With r2SCAN+rVV10, we obtain for a surface Al atom (bonded to 3 O, and to C of the adsorbate; 0.4 Å above the adsorbate-free surface's top heavy atom; one of 2 alike) beside intact adsorbed AlMe2(OiPr) on bare (0001) surface of α-Al₂O₃ (adsorbed at a surface density of 0.73 × 10¹⁴ per cm²) (remark: at best metastable, as a reacted form is lower) a shortest bond length Al-O of 1.72 Å, a longest bond length Al-O of 1.78 Å and a bond length Al-C (to the adsorbate) of 2.12 Å.